Calculated properties

Calculations on an O atom (bonded to C; one of 4 alike) of intact adsorbed Cr(CO)6 on bare Si(100) slab with p(2×2) dimer buckling (at a coverage of 0.85/nm²) with r²SCAN on r²SCAN+rVV10 geometries (remark: less sure, as electrons probably drifted into a level that the hole pulls down) yield a QTAIM charge of O in the presence of the core hole, including the hole's charge of -0.68 e and a core-hole-induced increase in the adsorbate's Bader electron count (overestimates CT) of 0.23.

With LDA on rescaled PBEsol geometries, we obtain for the (5 5 -1) surface of RuAl in Pm-3m (unreconstructed, vicinal to (110), lowest-energy edge termination in PBEsol at midway chemical potentials, whose least coordinated atom is Al with 7 neighbours, with 0.5 more Al atoms per period than the crystal and its terraces would have) (remark: not checked against measurements) an electron work function of 4.92 eV.

Calculations on PbI3 → PbI2 + I (gas phase) with ωB97M-V//ωB97X-D3(BJ) (remark: not checked against measurements) yield a 0 K bond dissociation energy of 0.51 eV.

Calculations on interstitial H in amorphous In-Ga-Zn oxide (In:Ga:Zn = 1:3:2) (168-atom sample no. 6) with r²SCAN + transition-state theory (remark: a learned potential made the glass; not checked against measurements) yield a H/D diffusivity ratio, DH/DD, at 100 °C of 2.3, a H/D diffusivity ratio, DH/DD, at 200 °C of 1.8, a H/D diffusivity ratio, DH/DD, at 300 °C of 1.6 and a H/D diffusivity ratio, DH/DD, at 400 °C of 1.5.

With HSE06 on r²SCAN geometries, we obtain for an In atom (neighbours O at 2.11, 2.14, 2.14, 2.23 and 2.25 Å; nearest metal In at 2.96 Å; 3.76 Å from the defect) at an O vacancy (charge +2; the missing O was bonded to 4 In and 1 Ga; nearest metals Ga at 2.2 Å, In at 2.2 Å, In at 2.4 Å, In at 2.5 Å and In at 2.6 Å) in In-Ga-O in the amorphous phase (In:Ga at. ratio 3:1) (remark: such values missed their lab check, which had only other elements; a learned potential made the glass; includes a lasting rearrangement of the glass; the sign means little, as η is near 1) a quadrupole coupling constant C_Q of ¹¹⁵In of -215 MHz and an asymmetry parameter of the nuclear quadrupole interaction of 0.94.

Calculations on Si–O bond cleavage by H3PO4 in the low-k organosilicate cluster model Si(CH3)(OH)2-OH in aqueous solution (3 extra explicit H2O, [etchant] = 1 M, associative pathway) with PBE0-D3(BJ)/SMD//B3LYP-D4 (remark: this method missed its lab check) yield a Gibbs free energy of the reactant complex relative to the separated reactants at 25 °C of 7.5 kJ mol⁻¹, a free energy of TS1 (Si–O formation with H transfer) relative to the isolated reactants at 25 °C of 70.6 kJ mol⁻¹, a ΔG(INT1, adduct) at 25 °C relative to separated reactants of 52.0 kJ mol⁻¹, a ΔG(IM2) relative to isolated reactants (adduct, T = 25 °C) of 59.6 kJ mol⁻¹ and a relative Gibbs energy of the post-reaction complex (25 °C, separated reactants as zero) of -0.2 kJ mol⁻¹.

With HSE06 on r²SCAN geometries, we obtain for a Zn atom (neighbours O at 1.85, 1.86 and 1.90 Å; nearest metal Ga at 3.10 Å; 2.3 Å from the defect) at an O vacancy (charge +2; the missing O was bonded to 2 Ga and 1 Zn; nearest metals Zn at 2.3 Å, Ga at 2.5 Å, Ga at 2.7 Å, In at 3.3 Å and Ga at 3.8 Å) in a-InGaZnO4 at a low density of 5.24 g/cm³ (remark: such values missed their lab check; a learned potential made the glass; includes a lasting rearrangement of the glass) a ⁶⁷Zn C_Q of 57.5 MHz and an asymmetry parameter of the nuclear quadrupole interaction of 0.18.

With DFT (r2SCAN), we obtain for interstitial F in amorphous In-Ga-Zn oxide (In:Ga:Zn = 4:1:1) (at a site where it rests at charge -1 as a fluoride ion, with F bonded to In at 2.20 Å, In at 2.26 Å, Fermi level at the conduction band minimum, against ½F2) (remark: a learned potential made the glass; not checked against measurements; one site in one model; includes a lasting rearrangement of the glass) a defect formation energy, q = -1 of -2.98 eV.